Ba4Pt [Pm-3m] by r2SCAN → number of 5p electrons per barium atom in filled states 6.0, barium 5p band centre (filled states only, Fermi level at zero) -14.38 eV, number of 5d electrons per platinum atom in filled states 9.5, platinum 5d band centre (filled states only, Fermi level at zero) -2.79 eV
RuAu2Zn5 [I4/mmm] by r2SCAN → number of 4d electrons per ruthenium atom in filled states 8.1, ruthenium 4d band centre (filled states only, Fermi level at zero) -2.13 eV, number of 5d electrons per gold atom in filled states 9.8, gold 5d band centre (filled states only, Fermi level at zero) -5.21 eV, number of 3d electrons per zinc atom in filled states 10, zinc 3d band centre (filled states only, Fermi level at zero) -7.79 eV
Ba4AgAuI2 [P2/m] by r²SCAN+rVV10 → number of 5p electrons per barium atom in filled states 6.0, barium 5p band centre (filled states only, Fermi level at zero) -14.64 eV, number of 4d electrons per silver atom in filled states 9.9, silver 4d band centre (filled states only, Fermi level at zero) -5.26 eV, number of 5d electrons per gold atom in filled states 9.8, gold 5d band centre (filled states only, Fermi level at zero) -4.85 eV
La6Ni3Cu [P2_1/m] by r2SCAN → number of 3d electrons per copper atom in filled states 9.7, copper 3d band centre (filled states only, Fermi level at zero) -3.30 eV
Ca3Dy2UN6 [C2/m] by r2SCAN → number of 5d electrons per dysprosium atom in filled states 1.6, Dy 5d-band center vs. VBM (occupied states) -1.74 eV, number of 6d electrons per uranium atom in filled states 2.0, U 6d-band center vs. VBM (occupied states) -2.29 eV, number of 5f electrons per uranium atom in filled states 2.6, U 5f-band center vs. VBM (occupied states) -0.97 eV
KHg2RuCl8 [P-1] by r²SCAN+rVV10 → number of 3p electrons per potassium atom in filled states 6.0, K 3p-band center vs. VBM (occupied states) -12.66 eV, number of 5d electrons per mercury atom in filled states 10, Hg 5d-band center vs. VBM (occupied states) -6.03 eV, number of 4d electrons per ruthenium atom in filled states 6.5, Ru 4d-band center vs. VBM (occupied states) -2.29 eV
BaZn2Sn2 [P4/nmm] by r2SCAN → number of 5p electrons per barium atom in filled states 6.0, barium 5p band centre (filled states only, Fermi level at zero) -13.94 eV, number of 3d electrons per zinc atom in filled states 10, zinc 3d band centre (filled states only, Fermi level at zero) -7.65 eV, number of 5s electrons per tin atom in filled states 1.7, tin 5s band centre (filled states only, Fermi level at zero) -7.39 eV
CoSb2O3Cl2 [P-1] by r²SCAN+U+rVV10 → number of 2p electrons per oxygen atom in filled states 5.1, O 2p-band center vs. VBM (occupied states) -3.58 eV, number of 3p electrons per chlorine atom in filled states 5.5, Cl 3p-band center vs. VBM (occupied states) -2.14 eV
Ca2NiRh3Ge4 [P-4m2] by r2SCAN → number of 4p electrons per germanium atom in filled states 3.0, germanium 4p band centre (filled states only, Fermi level at zero) -3.58 eV
antiperovskite Ce3AlN [Pm-3m] by r2SCAN → number of 5d electrons per cerium atom in filled states 2.0, cerium 5d band centre (filled states only, Fermi level at zero) -1.89 eV, number of 4f electrons per cerium atom in filled states 1.1, cerium 4f band centre (filled states only, Fermi level at zero) -0.67 eV, number of 3p electrons per aluminum atom in filled states 2.1, aluminum 3p band centre (filled states only, Fermi level at zero) -1.30 eV
ScCoAs [P2_1/m] by r2SCAN → number of 4p electrons per arsenic atom in filled states 4.0, arsenic 4p band centre (filled states only, Fermi level at zero) -4.40 eV
Sc4Fe3Ga16 [P4/mmm] by r2SCAN → number of 4p electrons per gallium atom in filled states 2.2, gallium 4p band centre (filled states only, Fermi level at zero) -3.81 eV